Simulation summary

Ti3Cu3O (Fd-3m), cadmium at the titanium position (CdTi), site fraction 1/12
functional: SevenNet-l3i5 (machine-learned potential)
energy of substitution: 1.4 eV